HISS gives N on O's site near the interface of amorphous HfO2 on amorphous InGa3Zn2O8 (1.5 Å into the amorphous InGa3Zn2O8 from interface 1, at a site bonded to 2 Ga + 1 Hf) (remark: one site in one model; shallow levels aren't counted; a nearby site is lower; a lower state of another sort isn't counted; includes a wider rearrangement of the stack; a more oxidized form may be more stable; its depth differs with its charge) a stable charge with the Fermi level at the VBM of amorphous InGa3Zn2O8 of 5 e and a stable charge with the Fermi level at the CBM of amorphous InGa3Zn2O8 of -1 e. HISS gives O_i near the a-Al2O3/a-InGa3Zn2O8 interface (4.4 Å inward from interface 1 in amorphous InGa3Zn2O8, bonded to 1 In + 2 O at q = +2 and to 1 Ga + 1 In + 1 Zn at q = -2) (remark: one site in one model; shallow levels aren't counted; the defect moves or rebonds away from this site; its depth differs with its charge) a stable charge with the Fermi level at the VBM of amorphous InGa3Zn2O8 of 2 e and a stable charge with the Fermi level at the CBM of amorphous InGa3Zn2O8 of -2 e.